Simulation summary

r²SCAN on HSE06 geometries predicts that an As substitutional on O (AsO) in monoclinic hafnium dioxide (space group P2_1/c) (charge 0, spin 1/2, on the O site with 3 Hf at a mean 2.08 Å, about C1 symmetry, nucleus: O with 3 Hf at 2.02 to 2.27 Å, 2.64 Å from the atom with the most spin) (remark: this charge is never the stable one; in a test radical the isotropic part was over 25% off the all-electron value) has an isotropic ¹⁷O hyperfine coupling a of -22.9 MHz and an axial ¹⁷O hyperfine coupling b (A∥ = a + 2b) of -11.5 MHz.
HSE06 predicts that a Sr vacancy (VSr) in tetragonal strontium titanium oxide (charge -1, spin 1/2, about C1 symmetry, nucleus: O with 2 Ti at 2.08 to 2.09 Å and 2 Sr at 2.72 to 2.78 Å, with the most spin) (remark: this charge is never the stable one; some of the distortion may be the host's own) has an isotropic ¹⁷O hyperfine coupling a of -46.0 MHz, an axial ¹⁷O hyperfine coupling b (A∥ = a + 2b) of -123 MHz, a quadrupole coupling eQVzz/h of ¹⁷O of -14.5 MHz, a field-gradient asymmetry η of 0.25, a net spin on the atom (in its Voronoi cell) of 0.840 electrons and a net s spin on the atom (in its PAW sphere) of 0.012 electrons.
HSE06 gives an O vacancy (VO) in rock salt magnesium monoxide (charge +1, spin 1/2, about Oh symmetry, nucleus: O with 6 Mg at 2.10 to 2.11 Å, 3.57 Å from the atom with the most spin, mean of 24 alike) an isotropic ¹⁷O hyperfine coupling a of -0.77 MHz, an axial ¹⁷O hyperfine coupling b (A∥ = a + 2b) of -0.10 MHz, a quadrupole coupling eQVzz/h of ¹⁷O of -0.04 MHz and a net spin on the atom (in its Voronoi cell) of 0.000 electrons.
r²SCAN on HSE06 geometries predicts that an Au substitutional on Zn (AuZn) in wurtzite zinc monoxide (space group P6_3mc) (charge +2, spin 1/2, about Cs symmetry, nucleus: O with 3 Zn at 2.01 to 2.03 Å and 1 Au at 2.31 Å, with the most spin) (remark: in a test radical the isotropic part was over 25% off the all-electron value) has an isotropic ¹⁷O hyperfine coupling a of -69.8 MHz and an axial ¹⁷O hyperfine coupling b (A∥ = a + 2b) of -62.7 MHz.
PBEsol on HSE06 geometries gives a Si vacancy (VSi) in α-quartz silicon(IV) oxide (space group P3_221) (charge -1, spin 1/2, about C1 symmetry, nucleus: O with 2 Si at 1.60 to 1.78 Å, part of the defect, 3.0 Å from the atom with the most spin) (remark: this charge is never the stable one) an isotropic ¹⁷O hyperfine coupling a of -0.41 MHz, an axial ¹⁷O hyperfine coupling b (A∥ = a + 2b) of -0.82 MHz, a quadrupole coupling eQVzz/h of ¹⁷O of -6.81 MHz and a net spin on the atom (in its Voronoi cell) of 0.002 electrons.
DD-PBE0 on HSE06 geometries gives a Zn substitutional on Al (ZnAl) in alpha-aluminium oxide (charge 0, spin 1/2, about C1 symmetry, nucleus: O with 3 Al at 1.89 to 1.99 Å and 1 Zn at 2.08 Å, with the most spin) an isotropic ¹⁷O hyperfine coupling a of -46.5 MHz, an axial ¹⁷O hyperfine coupling b (A∥ = a + 2b) of -66.2 MHz, a quadrupole coupling eQVzz/h of ¹⁷O of -7.32 MHz and a net spin on the atom (in its Voronoi cell) of 0.401 electrons.
r²SCAN on HSE06 geometries gives a Fe substitutional on Ti (FeTi) in rutile titanium(IV) oxide (charge +1, spin 3/2, about C2v symmetry, nucleus: O with 1 Fe at 1.77 Å and 2 Ti at 2.11 Å, 1.77 Å from the atom with the most spin) (remark: this charge is never the stable one; the ground state is unsure; in a test radical the isotropic part was over 25% off the all-electron value) an isotropic ¹⁷O hyperfine coupling a of -6.71 MHz and an axial ¹⁷O hyperfine coupling b (A∥ = a + 2b) of 8.17 MHz.
r²SCAN on HSE06 geometries predicts that Al on Ga's site next to Zn on Ga's site in InGaZnO4 (space group P2/m) (Ga and Zn ordered in rows, charge 0, spin 1/2, about Cs symmetry, nucleus: O with 1 Al at 1.88 Å and 3 In at 2.23 to 2.27 Å, 2.6 Å from the atom with the most spin) (remark: in a test radical the isotropic part was over 25% off the all-electron value) has an isotropic ¹⁷O hyperfine coupling a of -6.29 MHz and an axial ¹⁷O hyperfine coupling b (A∥ = a + 2b) of -9.05 MHz.
r²SCAN on HSE06 geometries predicts that a native O interstitial adjacent to a native O interstitial (O_i–O_i) in c-indium sesquioxide (charge +1, spin 1/2, about C1 symmetry, nucleus: O with 1 O at 1.33 Å and 2 In at 2.20 to 2.31 Å, part of the defect and with the most spin) (remark: in a test radical the isotropic part was over 25% off the all-electron value) has an isotropic ¹⁷O hyperfine coupling a of -72.5 MHz and an axial ¹⁷O hyperfine coupling b (A∥ = a + 2b) of -92.1 MHz.
r²SCAN on HSE06 geometries predicts that Cu on Zr's site in monoclinic ZrO2 (space group P21/c) (charge +2, spin 3/2, about C1 symmetry, nucleus: O with 1 Cu at 1.84 Å and 2 Zr at 2.36 to 2.42 Å, with the most spin) (remark: a lower, rearranged state exists; the ground state is unsure; in a test radical the isotropic part was over 25% off the all-electron value) has an isotropic ¹⁷O hyperfine coupling a of -34.9 MHz and an axial ¹⁷O hyperfine coupling b (A∥ = a + 2b) of -37.2 MHz.
PBEsol on HSE06 geometries gives a N substitutional on O (NO) in rutile germanium oxide (charge 0, spin 1/2, about C2v symmetry, nucleus: O with 3 Ge at 1.88 to 1.92 Å, 2.69 Å from the atom with the most spin, mean of 4 alike) an isotropic ¹⁷O hyperfine coupling a of -4.75 MHz, an axial ¹⁷O hyperfine coupling b (A∥ = a + 2b) of -4.60 MHz, a quadrupole coupling eQVzz/h of ¹⁷O of 7.48 MHz and a net spin on the atom (in its Voronoi cell) of 0.026 electrons.
HSE06 gives Cu on Ga's site in β-Ga2O3 (space group C2/m) (charge +1, spin 3/2, on the Ga site with 6 O at a mean 2.00 Å, about Cs symmetry, nucleus: O with 3 Ga at 1.89 to 2.04 Å, 3.24 Å from the atom with the most spin) an isotropic ¹⁷O hyperfine coupling a of -21.2 MHz, an axial ¹⁷O hyperfine coupling b (A∥ = a + 2b) of -19.4 MHz, a quadrupole coupling eQVzz/h of ¹⁷O of -1.76 MHz, a field-gradient asymmetry η of 0.26, a net spin on the atom (in its Voronoi cell) of 0.347 electrons and a net s spin on the atom (in its PAW sphere) of 0.010 electrons.
PBEsol on HSE06 geometries gives a N substitutional on O (NO) in tetragonal hafnium(IV) silicate (space group I4_1/amd) (charge 0, spin 1/2, about Cs symmetry, nucleus: O with 1 Si at 1.62 Å and 2 Hf at 2.11 to 2.26 Å, 2.81 Å from the atom with the most spin, mean of 2 alike) an isotropic ¹⁷O hyperfine coupling a of -1.27 MHz, an axial ¹⁷O hyperfine coupling b (A∥ = a + 2b) of -3.63 MHz and a net spin on the atom (in its Voronoi cell) of 0.020 electrons.
DD-PBE0 on HSE06 geometries predicts that a native O interstitial (O_i) in cubic yttrium(III) oxide (space group Ia-3) (charge -1, spin 1/2, about C1 symmetry, nucleus: O with 4 Y at 2.24 to 2.34 Å and 1 O at 2.29 Å, 2.29 Å from the atom with the most spin) (remark: this charge is never the stable one) has an isotropic ¹⁷O hyperfine coupling a of -56.5 MHz, an axial ¹⁷O hyperfine coupling b (A∥ = a + 2b) of -42.0 MHz, a quadrupole coupling eQVzz/h of ¹⁷O of -3.76 MHz and a net spin on the atom (in its Voronoi cell) of 0.255 electrons.
r²SCAN on HSE06 geometries predicts that a C substitutional on O adjacent to a H interstitial defect (C_O–H_i) in monoclinic hafnium zirconate (space group Pc) (polar orthorhombic phase, Hf and Zr in alternate (001) planes, charge 0, spin 1/2, on the O site with 2 Hf and 1 Zr at a mean 2.11 Å, about C1 symmetry, nucleus: O with 2 Hf at 2.04 to 2.19 Å and 1 Zr at 2.14 Å, 2.63 Å from the atom with the most spin) (remark: this charge is never the stable one; in a test radical the isotropic part was over 25% off the all-electron value) has an isotropic ¹⁷O hyperfine coupling a of -23.3 MHz and an axial ¹⁷O hyperfine coupling b (A∥ = a + 2b) of -9.28 MHz.
DD-PBE0 on HSE06 geometries gives F on O's site next to a vacancy of Si in Si2N2O (space group Cmc21) (charge -1, spin 1, about C1 symmetry, nucleus: O with 2 Si at 1.62 to 1.63 Å, 5.27 Å from the atom with the most spin) an isotropic ¹⁷O hyperfine coupling a of -1.96 MHz, an axial ¹⁷O hyperfine coupling b (A∥ = a + 2b) of -1.16 MHz, a quadrupole coupling eQVzz/h of ¹⁷O of -5.36 MHz and a net spin on the atom (in its Voronoi cell) of 0.011 electrons.